{"formula": "C6H9N5Pd", "sg": "P-1", "case": "at 4 GPa", "xc": "r²SCAN+rVV10", "remark": "doubtful", "electron effective mass [m_0]": 3.98}
{"formula": "CoHfNiSi3", "sg": "R3m", "xc": "DFT-r2SCAN", "heat of formation [eV per atom]": -0.49}
{"formula": "Ga2LaZn4", "sg": "Cmmm", "xc": "PBEsol+D3(BJ)", "remark": "doubtful: it includes the strain energy of another functional's geometry", "heat of formation [eV per atom]": -0.35}
{"formula": "BGaN2", "sg": "P3m1", "xc": "evGW0@r²SCAN", "computed smallest direct gap [eV]": 5.177}
{"formula": "B3InP4", "sg": "P-4m2", "xc": "GFN1-xTB (tight binding)", "V/N [Å3/atom]": 15.0}
{"formula": "Fe5Ru4Si3", "sg": "Imm2", "xc": "DFT-r2SCAN", "computed energy gap [eV]": 0.00}
{"formula": "C3NTi2V2", "sg": "R-3m", "xc": "WC", "remark": "doubtful: it includes the strain energy of another functional's geometry", "heat of formation [eV per atom]": -1.09}
{"formula": "Al3As3B5Sb5", "sg": "P3m1", "xc": "mBEEF", "V/N [Å3/atom]": 20.0}